r²SCAN gives an O atom (bonded to 1 In and 2 Zn; 2.83 Å from the defect) at interstitial H (charge -1; as H on metal; nearest metals Zn at 1.6 Å, Zn at 1.7 Å, In at 2.3 Å, Ga at 3.3 Å and Zn at 3.5 Å) in InGaZnO4 (amorphous, low density, 5.53 g/cm³) (remark: not checked against measurements; a learned potential made the glass; usually not the lowest form at this charge; without the cell's charged background, about 0.2 eV higher per unit of positive charge; with the core hole its sign may differ) an O 1s XPS binding energy shift (initial-state approximation) referenced to the mean of all O sites in the defect-free film of -0.76 eV and an initial-state O 1s core-level binding energy shift relative to the same atom in the defect-free structure of -0.05 eV.
r²SCAN predicts that an O atom (bonded to 4 In; 3.14 Å from the defect) at interstitial H (charge -1; as a hydroxyl; nearest metals In at 2.2 Å, In at 2.4 Å, In at 2.5 Å, In at 3.0 Å and In at 3.4 Å) in am-In2O3 (remark: not checked against measurements; a learned potential made the glass; it may ionize in a larger cell; metals trap two of the electrons, and in HSE06 such forms are almost never as stable as charge +1; without the cell's charged background, about 0.2 eV higher per unit of positive charge; with the core hole its sign may differ) has an O 1s XPS binding energy shift (initial-state approximation) referenced to the mean of all O sites in the defect-free film of 0.73 eV and an initial-state O 1s core-level binding energy shift relative to the same atom in the defect-free structure of 0.15 eV.
r²SCAN predicts that an O atom (bonded to 2 In, 1 Ga and 1 Zn; 3.27 Å from the defect) at an O vacancy holding two H (charge +2; as one H on metal and a hydroxyl; the missing O was bonded to 1 In, 1 Ga and 1 Zn; nearest metals Ga at 1.8 Å, Zn at 2.1 Å, In at 2.1 Å, Ga at 3.0 Å and Zn at 3.6 Å) in a-InGaZnO (In:Ga:Zn = 2:1:1) (remark: not checked against measurements; a learned potential made the glass; includes a lasting rearrangement of the glass; without the cell's charged background, about 0.2 eV higher per unit of positive charge; with the core hole its sign may differ) has an O 1s XPS binding energy shift (initial-state approximation) referenced to the mean of all O sites in the defect-free film of 0.28 eV and an initial-state O 1s core-level binding energy shift relative to the same atom in the defect-free structure of 0.07 eV.
r²SCAN predicts that an O atom (bonded to 3 In and 1 Zn; 3.35 Å from the defect) at interstitial H (charge +1; as a hydroxyl; nearest metals Zn at 2.4 Å, Zn at 2.6 Å, In at 2.6 Å, In at 2.8 Å and In at 3.0 Å) in amorphous In-Zn-O with In:Zn = 1:1 (remark: not checked against measurements; a learned potential made the glass; without the cell's charged background, about 0.2 eV higher per unit of positive charge; with the core hole its sign may differ) has an O 1s XPS binding energy shift (initial-state approximation) referenced to the mean of all O sites in the defect-free film of 0.29 eV and an initial-state O 1s core-level binding energy shift relative to the same atom in the defect-free structure of 0.04 eV.